Relaxed structures from a DFT study of these cases:
- an O vacancy with added F near the interface of orthorhombic Hf0.5Zr0.5O2(100) on amorphous Al2O3
- an O vacancy near the interface of orthorhombic Hf0.5Zr0.5O2(100) on amorphous Al2O3

They can include metastable forms and reference structures, such as a clean host or a free molecule. Learned potentials proposed many of the starting structures, and made any amorphous part.

A periodic cell (Al54FHf25O180Zr25, charge -1), relaxed in r2SCAN:
285
Lattice="11.3069 0 0 0.0483 11.343 0 0 0 24.4208" pbc="T T T"
O 7.106 3.967 0.047
O 6.194 1.595 0.079
O 3.612 8.178 0.105
O 7.52 8.691 0.107
O 4.483 10.767 0.086
O 1.381 3.407 0.156
O 4.686 4.483 0.207
O 8.619 6.12 0.154
O 10.076 10.076 0.371
O 8.957 2.176 0.473
O 11.126 6.45 0.505
O 1.815 10.989 0.496
Zr 6.416 11.105 0.945
Zr 4.139 6.39 1.05
Zr 1.908 1.649 1.133
Zr 8.86 4.26 1.149
Zr 11.096 8.319 1.227
Hf 5.538 3.048 1.448
Hf 1.074 5.07 1.413
Hf 9.865 0.62 1.536
Hf 7.544 7.219 1.5
Hf 3.251 9.734 1.456
O 3.786 1.83 1.775
O 8.166 10.948 1.945
O 10.651 4.035 2.048
O 1.545 8.603 2.054
O 5.924 6.17 2.217
O 9.439 7.923 2.41
O 0.406 1.142 2.477
O 2.793 5.646 2.521
O 5.09 10.215 2.453
O 7.306 3.417 2.552
O 6.062 1.221 2.68
O 3.863 8.005 2.72
O 1.627 3.404 2.771
O 8.364 5.678 2.788
O 10.568 10.277 2.839
O 0.369 6.41 3.085
O 7.094 8.545 3.093
O 2.638 10.959 3.087
O 9.385 1.77 3.192
O 4.869 3.943 3.202
Zr 4.345 0.656 3.713
Zr 8.803 9.667 3.707
Zr 11.14 2.904 3.776
Zr 2.112 7.439 3.788
Zr 6.582 5.142 3.866
Hf 7.552 1.859 4.063
Hf 3.067 4.098 4.11
Hf 9.878 6.382 4.074
Hf 5.328 8.666 4.08
Hf 0.799 10.91 4.081
O 3.161 2.036 4.593
O 9.988 4.35 4.635
O 0.939 8.871 4.628
O 7.711 11.132 4.59
O 5.433 6.625 4.685
O 0.135 1.29 5.103
O 2.402 5.837 5.127
O 9.211 8.109 5.086
O 4.68 10.403 5.082
O 6.93 3.547 5.176
O 5.794 1.323 5.341
O 1.302 3.566 5.396
O 8.087 5.852 5.378
O 3.551 8.138 5.364
O 10.362 10.383 5.408
O 8.832 2.039 5.804
O 4.346 4.311 5.823
O 11.12 6.575 5.802
O 6.624 8.859 5.787
O 2.083 11.099 5.79
Zr 1.941 1.801 6.401
Zr 8.736 4.103 6.415
Zr 4.225 6.383 6.411
Zr 11 8.648 6.402
Zr 6.506 10.925 6.377
Hf 9.966 0.63 6.705
Hf 5.498 2.893 6.737
Hf 0.961 5.158 6.73
Hf 7.765 7.442 6.723
Hf 3.246 9.718 6.72
O 3.784 1.741 7.243
O 10.572 3.996 7.27
O 6.079 6.283 7.252
O 1.53 8.58 7.276
O 8.323 10.819 7.263
O 0.433 1.138 7.699
O 2.733 5.675 7.719
O 5.038 10.223 7.715
O 7.26 3.434 7.758
O 9.531 7.962 7.766
O 6.158 1.173 7.997
O 1.598 3.417 8.044
O 8.448 5.696 7.994
O 3.894 7.972 7.986
O 10.653 10.225 8.012
O 2.645 10.85 8.427
O 9.376 1.764 8.466
O 4.892 3.993 8.475
O 0.363 6.297 8.454
O 7.176 8.535 8.461
Zr 4.387 0.612 9.011
Zr 11.087 2.889 9.044
Zr 6.633 5.152 9.027
Zr 2.115 7.402 9.015
Zr 8.852 9.755 9.087
Hf 0.817 10.86 9.283
Hf 7.6 1.818 9.445
Hf 3.094 4.03 9.371
Hf 9.874 6.419 9.37
Hf 5.386 8.589 9.368
O 5.382 6.542 9.826
O 3.147 1.993 9.88
O 0.932 8.837 9.919
O 7.636 11.133 9.908
O 10.027 4.38 9.963
O 0.188 1.237 10.252
O 2.412 5.753 10.261
O 4.624 10.318 10.294
O 7.011 3.578 10.364
O 9.268 8.145 10.438
O 8.058 5.896 10.566
O 3.533 8.055 10.632
O 10.299 10.469 10.642
O 5.664 1.382 10.684
O 1.282 3.532 10.722
O 6.644 8.847 11.102
O 2.066 10.981 11.139
O 8.888 2.004 11.164
O 4.33 4.248 11.206
O 11.12 6.626 11.195
Zr 1.836 1.625 11.509
Zr 4.149 6.303 11.624
Zr 8.639 4.164 11.668
Zr 11.068 8.782 11.674
Zr 6.33 10.862 11.729
Hf 0.85 5.109 11.921
Hf 3.385 9.652 11.921
Hf 7.859 7.423 11.981
Hf 9.943 0.579 12.238
Hf 5.343 2.741 12.208
O 5.962 6.66 12.415
O 10.489 4.13 12.63
O 3.397 1.984 12.726
O 2.433 5.96 12.768
O 1.505 8.516 12.831
O 8.441 10.657 12.776
O 0.365 1.637 12.941
O 7.095 3.46 12.979
O 8.409 5.721 13.126
O 9.654 8.104 13.144
O 11.184 10.371 13.118
O 6.116 1.044 13.226
O 3.953 7.811 13.389
O 9.402 1.987 13.899
Al 10.959 2.986 13.931
O 1.385 3.887 13.9
O 7.35 8.195 13.886
F 5.691 10.111 13.892
O 3.029 10.377 13.895
Al 2.195 7.212 14.044
Al 5.66 7.567 14.021
O 4.417 3.752 14.146
Al 8.637 9.479 14.127
Al 2.886 2.876 14.167
Al 1.306 9.907 14.173
Al 7.853 2.671 14.346
O 0.342 6.377 14.466
Al 10.187 7.334 14.725
Al 6.36 0.249 14.822
Al 7.741 5.663 14.751
O 5.974 5.955 14.868
Al 4.242 9.909 15.149
Al 4.486 5.08 15.243
O 1.679 8.421 15.312
O 7.81 10.533 15.33
O 8.104 4.072 15.43
Al 0.988 4.966 15.394
O 2.81 5.817 15.375
O 10.058 9.016 15.419
O 6.987 1.742 15.507
O 2.339 2.1 15.547
O 10.823 3.864 15.583
O 5.215 8.384 15.576
O 0.833 10.951 15.632
O 8.943 6.564 15.746
O 5.072 11.332 15.927
Al 1.679 0.897 16.517
O 3.243 9.94 16.631
Al 11.044 9.947 16.571
Al 9.389 3.941 16.66
O 4.45 4.822 16.994
Al 2.232 8.617 16.99
Al 8.23 10.273 17.006
Al 6.124 8.11 17.071
Al 7.335 1.941 17.186
O 1.186 5.223 17.222
O 9.091 2.286 17.279
O 7.871 8.59 17.36
Al 2.942 5.646 17.484
O 6.658 6.419 17.465
O 9.848 10.868 17.462
Al 4.353 11.03 17.556
O 0.478 1.377 17.749
Al 8.576 6.848 17.664
O 7.328 0.268 17.801
O 3.121 7.362 17.802
O 0.727 9.149 17.817
O 2.81 0.682 17.88
O 6.471 3.176 17.932
Al 5.959 4.813 17.927
O 9.003 5.044 17.99
O 5.378 9.418 17.966
Al 10.123 1.172 18.209
O 10.338 7.129 18.264
Al 0.229 5.837 18.595
O 5.069 0.293 19.059
Al 1.643 1.091 19.181
O 3.112 5.337 19.314
Al 0.043 8.322 19.305
Al 6.902 0.096 19.501
O 1.221 6.989 19.494
Al 5.01 9.215 19.642
O 5.858 4.921 19.688
O 7.992 6.788 19.727
O 10.195 2.094 19.769
O 1.672 2.843 19.752
O 10.859 4.727 19.782
Al 3.066 7.229 19.77
O 5.002 7.471 19.88
O 3.228 9.198 19.852
Al 9.048 5.125 19.959
O 0.529 11.18 19.974
O 8.77 0.154 20.052
O 9.83 8.891 20.137
O 4.446 2.829 20.343
O 8.128 3.688 20.32
Al 3.052 3.875 20.252
Al 6.316 6.444 20.341
O 6.811 1.617 20.4
Al 0.075 3.189 20.411
O 6.425 10.007 20.387
O 2.75 0.546 20.528
Al 4.429 1.08 20.477
Al 6.28 3.362 20.478
Al 8.602 1.96 20.642
Al 2.052 10.237 20.748
Al 10.251 10.581 20.661
O 0.825 8.933 20.971
Al 8.91 7.685 21.146
O 9.325 5.98 21.572
O 3.043 7.166 21.804
O 2.514 4.294 21.94
O 4.989 0.297 21.988
O 7.75 8.694 22.045
O 0.207 2.755 22.119
O 6.421 6.25 22.079
Al 6.31 10.31 22.128
O 6.232 3.516 22.287
O 8.742 2.058 22.405
O 0.47 6.348 22.436
Al 0.277 8.107 22.411
O 2.777 10.091 22.418
O 10.303 10.564 22.41
Al 2.128 5.899 22.644
O 5.296 8.892 22.558
Al 3.592 8.55 22.801
Al 1.783 2.982 22.913
O 9.874 7.982 22.901
Al 3.62 0.135 23.119
Al 6.592 7.777 23.11
Al 10.06 5.998 23.295
O 2.724 1.605 23.38
Al 7.299 2.491 23.4
Al 10.18 2.469 23.42
Al 6.046 4.978 23.4
Al 8.846 9.579 23.406
O 7.44 10.876 23.383
O 10.031 4.223 23.771
O 0.819 8.934 23.83
Al 0.249 10.677 23.817
O 11.136 1.098 24.228
O 5.915 6.686 24.329
O 2.413 5.837 24.372

A periodic cell (Al54FHf25O180Zr25, charge +1), relaxed in r2SCAN:
285
Lattice="11.3069 0 0 0.0483 11.343 0 0 0 24.4208" pbc="T T T"
O 6.201 1.586 0.094
O 7.106 3.962 0.057
O 3.613 8.182 0.107
O 7.495 8.716 0.123
O 4.487 10.765 0.095
O 1.391 3.409 0.173
O 4.687 4.479 0.221
O 8.614 6.129 0.154
O 10.072 10.09 0.373
O 8.964 2.174 0.477
O 11.123 6.456 0.514
O 1.814 10.986 0.518
Zr 6.424 11.085 0.938
Zr 4.137 6.385 1.05
Zr 1.912 1.648 1.141
Zr 8.864 4.26 1.145
Zr 11.095 8.331 1.224
Hf 1.071 5.07 1.416
Hf 9.87 0.621 1.541
Hf 5.54 3.037 1.456
Hf 7.539 7.218 1.5
Hf 3.249 9.729 1.46
O 3.788 1.814 1.804
O 8.171 10.946 1.965
O 10.65 4.029 2.065
O 1.547 8.589 2.059
O 5.927 6.163 2.227
O 9.441 7.92 2.412
O 0.411 1.132 2.494
O 2.796 5.633 2.525
O 5.089 10.206 2.471
O 7.311 3.406 2.562
O 6.067 1.209 2.699
O 3.866 7.993 2.728
O 1.632 3.39 2.783
O 8.369 5.671 2.789
O 10.582 10.264 2.845
O 0.375 6.394 3.101
O 7.096 8.536 3.11
O 2.644 10.934 3.121
O 9.392 1.757 3.212
O 4.877 3.93 3.219
Zr 4.353 0.637 3.718
Zr 8.808 9.658 3.7
Zr 11.147 2.888 3.777
Zr 2.116 7.422 3.783
Zr 6.591 5.125 3.86
Hf 7.556 1.841 4.067
Hf 3.072 4.08 4.108
Hf 9.88 6.369 4.066
Hf 5.326 8.652 4.084
Hf 0.805 10.894 4.089
O 3.172 2.014 4.627
O 0.944 8.855 4.64
O 7.715 11.112 4.622
O 10.001 4.336 4.657
O 5.44 6.611 4.696
O 0.149 1.273 5.132
O 2.413 5.818 5.13
O 9.217 8.092 5.089
O 4.689 10.387 5.127
O 6.939 3.528 5.191
O 5.801 1.302 5.367
O 1.308 3.546 5.408
O 8.094 5.831 5.38
O 3.553 8.124 5.38
O 10.362 10.368 5.418
O 8.845 2.018 5.826
O 4.345 4.284 5.844
O 11.128 6.559 5.813
O 6.622 8.844 5.809
O 2.085 11.071 5.841
Zr 1.955 1.781 6.402
Zr 8.754 4.083 6.406
Zr 4.231 6.36 6.404
Zr 11.014 8.625 6.386
Zr 6.515 10.899 6.382
Hf 9.987 0.612 6.709
Hf 5.502 2.873 6.738
Hf 0.968 5.139 6.718
Hf 7.768 7.417 6.705
Hf 3.264 9.691 6.739
O 3.794 1.705 7.3
O 10.59 3.977 7.302
O 6.088 6.252 7.252
O 1.543 8.568 7.294
O 8.331 10.805 7.297
O 0.46 1.099 7.744
O 2.736 5.648 7.716
O 7.27 3.405 7.77
O 9.53 7.944 7.766
O 5.057 10.192 7.807
O 6.163 1.145 8.029
O 8.462 5.666 7.995
O 3.908 7.946 8.005
O 10.668 10.188 8.016
O 1.622 3.375 8.055
O 9.412 1.762 8.479
O 4.909 3.973 8.496
O 0.38 6.274 8.462
O 7.172 8.502 8.463
O 2.692 10.796 8.515
Zr 4.401 0.58 9.037
Zr 11.112 2.862 9.047
Zr 6.634 5.163 9.017
Zr 2.121 7.372 9.004
Zr 8.875 9.69 9.053
Hf 0.821 10.815 9.288
Hf 7.615 1.879 9.394
Hf 3.105 4.002 9.354
Hf 9.888 6.38 9.359
Hf 5.388 8.582 9.393
O 5.38 6.543 9.836
O 3.206 1.962 9.944
O 0.941 8.805 9.928
O 7.74 11.178 9.934
O 10.065 4.356 10.007
O 2.458 5.718 10.247
O 0.188 1.18 10.32
O 7.034 3.593 10.357
O 9.302 8.105 10.423
O 4.747 10.338 10.526
O 8.07 5.885 10.561
O 10.308 10.426 10.623
O 5.769 1.361 10.704
O 1.309 3.479 10.726
O 3.524 8.057 10.663
O 6.777 8.896 11.024
O 8.883 1.997 11.175
O 4.366 4.207 11.243
O 11.126 6.603 11.201
O 2.094 10.905 11.211
Zr 1.879 1.573 11.522
Zr 4.116 6.256 11.633
Zr 6.613 10.895 11.62
Zr 8.627 4.152 11.669
Zr 11.052 8.75 11.651
Hf 0.807 5.048 11.909
Hf 7.874 7.408 11.969
Hf 3.327 9.534 12.054
Hf 10.039 0.615 12.172
Hf 5.323 2.71 12.237
O 5.928 6.759 12.365
O 10.456 4.108 12.674
O 2.366 5.942 12.736
O 8.466 10.674 12.702
O 3.414 1.94 12.78
O 1.533 8.538 12.791
O 0.41 1.639 12.948
O 7.097 3.339 12.989
F 5.24 9.784 13.04
O 8.32 5.698 13.128
O 9.643 8.083 13.136
O 11.155 10.351 13.107
O 6.055 0.823 13.212
O 3.871 7.72 13.422
O 7.321 8.282 13.82
O 9.446 1.942 13.923
O 1.37 3.892 13.898
O 2.962 10.38 13.924
Al 10.979 2.969 13.968
Al 5.639 7.626 13.963
Al 2.148 7.158 14.062
Al 8.644 9.5 14.085
Al 2.87 2.885 14.188
O 4.412 3.755 14.153
Al 1.234 9.917 14.2
Al 7.938 2.692 14.379
O 0.322 6.392 14.491
Al 10.168 7.352 14.744
Al 7.713 5.678 14.782
O 5.942 6.011 14.839
Al 6.353 0.325 14.871
Al 4.465 5.108 15.237
Al 4.096 9.883 15.209
O 2.776 5.809 15.348
O 1.669 8.434 15.299
O 7.734 10.536 15.261
O 8.133 4.093 15.445
Al 0.973 4.966 15.414
O 10.037 9.055 15.385
O 6.966 1.806 15.497
O 5.238 8.509 15.488
O 2.271 2.122 15.552
O 10.825 3.853 15.611
O 0.794 10.973 15.634
O 8.906 6.607 15.74
O 5.01 11.289 15.827
Al 1.606 0.934 16.542
Al 10.994 9.984 16.577
Al 9.4 3.936 16.708
O 3.175 9.948 16.69
O 4.425 4.851 16.985
Al 6.098 8.143 17.032
Al 2.167 8.609 17.013
Al 8.178 10.294 16.96
Al 7.319 1.984 17.195
O 1.171 5.244 17.232
O 9.065 2.29 17.329
O 7.837 8.616 17.324
O 6.625 6.448 17.437
O 9.777 10.888 17.419
Al 2.923 5.652 17.517
Al 4.311 11.054 17.56
O 7.247 0.285 17.734
Al 8.546 6.875 17.684
O 0.41 1.354 17.786
O 3.115 7.374 17.779
O 0.671 9.172 17.81
O 2.785 0.732 17.866
O 6.433 3.212 17.911
Al 5.927 4.847 17.934
O 5.345 9.443 17.934
O 8.991 5.07 17.995
Al 10.052 1.136 18.316
O 10.313 7.157 18.264
Al 0.211 5.871 18.599
O 5.045 0.313 19.049
Al 1.616 1.12 19.191
O 3.104 5.363 19.33
Al 11.32 8.348 19.312
Al 6.885 0.128 19.459
O 1.216 7.032 19.47
Al 5.007 9.239 19.627
O 1.671 2.876 19.748
O 5.837 4.942 19.692
O 7.974 6.814 19.718
O 10.205 2.17 19.808
O 10.854 4.775 19.799
Al 3.059 7.258 19.784
O 3.22 9.223 19.845
O 8.835 0.225 19.901
O 4.996 7.498 19.871
Al 9.039 5.155 19.968
O 0.513 11.197 19.98
O 9.801 8.922 20.139
O 4.446 2.84 20.346
O 8.104 3.73 20.323
Al 3.055 3.894 20.262
O 6.833 1.633 20.374
Al 0.091 3.246 20.438
Al 6.3 6.464 20.35
O 6.444 10.033 20.355
O 2.731 0.565 20.523
Al 4.407 1.092 20.479
Al 6.268 3.381 20.489
Al 8.608 2.021 20.638
Al 10.247 10.602 20.662
Al 2.042 10.254 20.752
O 0.803 8.954 20.971
Al 8.893 7.71 21.153
O 9.304 6.007 21.578
O 3.025 7.187 21.8
O 2.521 4.308 21.95
O 4.989 0.3 21.974
O 0.226 2.779 22.138
O 6.405 6.26 22.085
O 7.729 8.714 22.051
Al 6.317 10.31 22.108
O 6.23 3.512 22.296
O 8.745 2.066 22.401
O 0.459 6.358 22.438
Al 0.266 8.116 22.411
O 2.769 10.109 22.421
O 10.272 10.594 22.409
O 5.284 8.904 22.542
Al 2.121 5.913 22.647
Al 3.582 8.566 22.804
Al 1.801 2.993 22.93
O 9.862 8.005 22.903
Al 3.633 0.141 23.125
Al 6.573 7.789 23.117
Al 10.051 6.008 23.298
O 2.739 1.611 23.398
Al 7.301 2.484 23.407
Al 10.189 2.474 23.42
Al 6.047 4.976 23.408
Al 8.838 9.597 23.41
O 7.435 10.891 23.374
O 10.029 4.23 23.776
O 0.811 8.948 23.826
Al 0.244 10.689 23.816
O 11.147 1.106 24.235
O 5.915 6.689 24.34
O 2.409 5.843 24.375

A periodic cell (Al54FHf25O180Zr25, net moment 1 μB), relaxed in r2SCAN:
285
Lattice="11.3069 0 0 0.0483 11.343 0 0 0 24.4208" pbc="T T T"
O 7.115 3.967 0.04
O 6.209 1.593 0.083
O 8.623 6.131 0.146
O 3.622 8.185 0.103
O 7.505 8.716 0.119
O 4.495 10.771 0.097
O 1.389 3.417 0.159
O 4.695 4.484 0.214
O 10.083 10.088 0.372
O 8.984 2.18 0.48
O 11.133 6.455 0.507
O 1.829 10.994 0.502
Zr 6.435 11.094 0.936
Zr 4.146 6.391 1.044
Zr 1.921 1.659 1.13
Zr 8.873 4.263 1.137
Zr 11.105 8.328 1.216
Hf 5.551 3.044 1.446
Hf 1.081 5.075 1.408
Hf 9.882 0.624 1.534
Hf 7.55 7.221 1.492
Hf 3.26 9.734 1.457
O 3.798 1.824 1.789
O 8.181 10.953 1.956
O 10.66 4.039 2.057
O 1.555 8.598 2.052
O 5.937 6.165 2.215
O 9.451 7.923 2.403
O 0.423 1.137 2.482
O 7.321 3.412 2.549
O 2.806 5.639 2.517
O 5.101 10.211 2.464
O 6.077 1.216 2.686
O 3.875 7.999 2.718
O 1.642 3.396 2.77
O 8.38 5.676 2.781
O 10.588 10.272 2.843
O 0.387 6.404 3.089
O 7.107 8.543 3.093
O 2.654 10.943 3.108
O 9.405 1.765 3.202
O 4.887 3.935 3.207
Zr 4.363 0.647 3.711
Zr 8.816 9.662 3.696
Zr 11.159 2.895 3.77
Zr 2.127 7.433 3.778
Zr 6.601 5.132 3.854
Hf 7.569 1.85 4.058
Hf 3.083 4.089 4.101
Hf 9.894 6.374 4.058
Hf 5.339 8.663 4.074
Hf 0.815 10.902 4.084
O 3.18 2.025 4.608
O 10.015 4.342 4.645
O 0.957 8.864 4.632
O 7.731 11.125 4.605
O 5.453 6.621 4.681
O 0.158 1.282 5.119
O 2.425 5.829 5.12
O 9.231 8.098 5.076
O 4.698 10.398 5.107
O 6.952 3.536 5.176
O 5.812 1.312 5.349
O 1.322 3.556 5.396
O 8.108 5.835 5.365
O 3.566 8.134 5.366
O 10.378 10.374 5.416
O 8.855 2.026 5.813
O 4.36 4.297 5.825
O 11.142 6.567 5.8
O 6.643 8.857 5.777
O 2.098 11.085 5.82
Zr 1.964 1.792 6.397
Zr 8.769 4.091 6.401
Zr 4.245 6.373 6.396
Zr 11.024 8.635 6.39
Zr 6.529 10.911 6.371
Hf 9.992 0.618 6.71
Hf 5.514 2.885 6.726
Hf 0.985 5.151 6.714
Hf 7.784 7.428 6.688
Hf 3.273 9.705 6.726
O 6.102 6.26 7.231
O 3.805 1.724 7.272
O 10.605 3.994 7.288
O 1.554 8.581 7.283
O 8.341 10.813 7.285
O 0.47 1.109 7.729
O 2.756 5.66 7.707
O 9.542 7.95 7.75
O 7.282 3.42 7.752
O 5.066 10.207 7.767
O 6.179 1.159 8.003
O 1.635 3.391 8.045
O 8.477 5.677 7.98
O 3.924 7.96 7.985
O 10.667 10.197 8.021
O 0.4 6.29 8.447
O 7.179 8.517 8.409
O 9.424 1.786 8.459
O 4.923 3.985 8.479
O 2.697 10.816 8.482
Zr 4.417 0.594 9.021
Zr 11.127 2.873 9.042
Zr 6.651 5.18 9.008
Zr 2.143 7.386 9
Zr 8.861 9.692 9.068
Hf 9.908 6.387 9.349
Hf 0.833 10.827 9.282
Hf 7.628 1.9 9.382
Hf 3.125 4.016 9.354
Hf 5.407 8.598 9.375
O 5.399 6.556 9.819
O 3.215 1.977 9.924
O 0.967 8.821 9.923
O 7.763 11.215 9.914
O 10.081 4.368 9.993
O 2.471 5.734 10.24
O 0.198 1.196 10.304
O 7.056 3.615 10.338
O 9.349 8.108 10.401
O 4.772 10.354 10.439
O 8.088 5.906 10.547
O 3.545 8.062 10.639
O 10.32 10.436 10.625
O 5.771 1.387 10.661
O 1.321 3.493 10.715
O 6.886 8.926 10.921
O 8.903 2.016 11.159
O 4.381 4.223 11.224
O 11.15 6.611 11.19
O 2.115 10.932 11.172
Zr 1.892 1.587 11.512
Zr 4.132 6.273 11.633
Zr 6.618 10.918 11.599
Zr 8.639 4.17 11.662
Zr 11.07 8.764 11.652
Hf 0.821 5.059 11.905
Hf 7.89 7.438 11.958
Hf 3.312 9.534 12.042
Hf 10.048 0.625 12.171
Hf 5.334 2.71 12.234
O 5.948 6.817 12.339
O 10.471 4.121 12.665
O 2.378 5.935 12.737
O 8.48 10.696 12.697
O 3.416 1.962 12.775
O 1.554 8.537 12.774
F 5.263 9.636 12.758
O 0.423 1.654 12.936
O 7.108 3.362 12.969
O 8.337 5.716 13.109
O 9.661 8.104 13.126
O 11.195 10.367 13.102
O 6.057 0.865 13.153
O 3.877 7.689 13.417
O 7.338 8.309 13.806
O 9.458 1.953 13.9
O 1.378 3.89 13.916
O 3.011 10.392 13.902
Al 10.985 2.979 13.96
Al 5.643 7.678 13.961
O 4.415 3.775 14.145
Al 2.166 7.167 14.061
Al 8.644 9.532 14.099
Al 2.883 2.887 14.202
Al 1.28 9.94 14.206
Al 7.929 2.668 14.355
O 0.326 6.393 14.476
Al 10.177 7.365 14.732
Al 6.27 0.245 14.846
Al 7.715 5.679 14.757
O 5.954 6.029 14.806
Al 4.477 5.136 15.218
Al 4.27 10.064 15.202
O 1.653 8.445 15.283
O 7.792 10.568 15.292
O 6.975 1.752 15.441
O 8.117 4.086 15.417
Al 0.967 4.973 15.41
O 2.779 5.824 15.357
O 10.051 9.056 15.387
O 5.24 8.502 15.516
O 2.301 2.115 15.57
O 10.815 3.863 15.604
O 0.807 10.985 15.64
O 8.911 6.606 15.722
O 4.975 0.178 16.056
Al 1.63 0.93 16.561
O 3.217 9.994 16.632
Al 11.01 9.982 16.574
Al 9.376 3.935 16.685
O 4.438 4.873 16.968
Al 6.101 8.149 17.041
Al 2.216 8.653 16.967
Al 8.191 10.301 16.98
Al 7.282 1.95 17.142
O 1.175 5.249 17.224
O 9.043 2.285 17.292
O 7.847 8.618 17.336
O 6.64 6.448 17.432
Al 2.93 5.676 17.485
O 9.803 10.879 17.45
Al 4.293 11.076 17.621
Al 8.553 6.879 17.656
O 7.274 0.285 17.779
O 0.413 1.381 17.781
O 3.11 7.398 17.775
O 0.711 9.181 17.802
O 2.754 0.713 17.929
O 6.439 3.203 17.882
Al 5.942 4.842 17.91
O 8.988 5.073 17.98
O 5.35 9.444 17.954
O 10.321 7.166 18.247
Al 10.052 1.163 18.271
Al 0.214 5.877 18.588
O 5.032 0.279 19.123
Al 1.589 1.129 19.217
O 3.109 5.373 19.308
Al 11.338 8.357 19.295
Al 6.885 0.129 19.488
O 1.215 7.029 19.474
Al 5.015 9.256 19.641
O 1.657 2.89 19.749
O 5.843 4.943 19.672
O 7.977 6.814 19.717
O 10.192 2.169 19.786
O 10.846 4.782 19.785
Al 3.061 7.27 19.761
O 4.994 7.507 19.875
O 3.226 9.238 19.852
O 8.811 0.219 19.961
Al 9.033 5.16 19.953
O 0.506 11.2 19.99
O 9.816 8.918 20.136
Al 3.048 3.907 20.244
O 4.437 2.849 20.341
O 8.104 3.731 20.318
Al 6.298 6.465 20.335
O 6.821 1.644 20.389
Al 0.072 3.253 20.425
O 6.46 10.026 20.381
Al 4.389 1.105 20.513
Al 6.264 3.386 20.476
O 2.708 0.591 20.57
Al 8.601 2.016 20.634
Al 10.238 10.603 20.662
Al 2.042 10.261 20.758
O 0.816 8.955 20.969
Al 8.9 7.707 21.14
O 9.31 6.006 21.571
O 3.033 7.189 21.797
O 2.521 4.312 21.94
O 4.987 0.311 21.999
O 0.217 2.78 22.125
O 6.403 6.262 22.073
O 7.748 8.704 22.055
Al 6.312 10.323 22.122
O 6.219 3.524 22.285
O 8.742 2.077 22.4
O 0.467 6.358 22.432
Al 0.276 8.117 22.403
O 2.774 10.105 22.426
O 10.279 10.583 22.41
O 5.293 8.908 22.549
Al 2.128 5.916 22.64
Al 3.59 8.564 22.799
Al 1.796 2.996 22.913
O 9.876 7.998 22.908
Al 3.621 0.142 23.136
Al 6.583 7.789 23.107
Al 10.058 6.012 23.288
O 2.74 1.623 23.397
Al 7.288 2.497 23.384
Al 10.189 2.477 23.417
Al 6.049 4.985 23.398
Al 8.848 9.59 23.405
O 7.445 10.89 23.377
O 10.036 4.234 23.767
O 0.822 8.946 23.822
Al 0.252 10.687 23.81
O 11.154 1.105 24.223
O 5.924 6.692 24.33
O 2.419 5.848 24.368
